According to r²SCAN, PdAu4Sn (C2/m) (+2.25% biaxial strain in the (010) plane) has a longest distance from Pd to its first shell of neighbours of 3.098 Å and a strain normal to the (010) plane of -3.519 %. At the HSE06 level, Mg3HgTe4 (P-43m) shows a calculated smallest direct gap of 1.960 eV. According to r²SCAN, MgTi₅ (No. 187) (P = 10 GPa) has a lowest optical phonon at the zone centre (negative if imaginary) of 44.81 cm⁻¹. At the DD-r2SCANH level, SrMgO₂ (No. 129) shows a calculated smallest direct gap of 6.528 eV. According to r²SCAN, YScAl₂N₄ (No. 12) has a formation energy of -1.62 eV/atom. According to HSE06, Ca₄SnAs (No. 123) has a calculated band gap of 0.00 eV. At the GGA-PBEsol level, B₃N₂P (No. 119) (P = 9 GPa) shows a lowest optical phonon at the zone centre (negative if imaginary) of 349.3 cm⁻¹. At the r²SCAN level, In₄GaAs₄Sb (No. 160) shows a lattice constant a of 4.324 Å, a lattice constant c of 52.94 Å, a density of 5.524 g/cm³ and a mean distance to the nearest neighbour of 2.608 Å. At the GGA-PBEsol level, Ba₃SSe₂ (No. 71) (in the Sr₃SSe₂ lattice) shows a mean distance to the nearest neighbour of 3.033 Å and a mean distance from the Ba site to its 6 nearest neighbours of 3.059 Å. At the MACE-MPA-0 (machine-learned potential) level, PbSi4C2Ge3 (Imm2) shows a bulk modulus of 67 GPa. At the GGA-PBEsol level, TiPtSi (P63mc) shows a resistivity times mean free path, ρλ (in the basal plane) of 29.87 10⁻¹⁶ Ω m², a resistivity times mean free path, ρλ (along c) of 29.21 10⁻¹⁶ Ω m², a Poisson's ratio (Hill average) of 0.313, a longitudinal speed of sound in a polycrystal of 5.268 km/s, a transverse speed of sound in a polycrystal of 2.749 km/s and an elastic Debye temperature of 371.1 K. At the LDA level, ZrNb2N (P4/nmm) (remark: doubtful: it includes the strain energy of another functional's geometry) shows a formation energy of -1.02 eV/atom.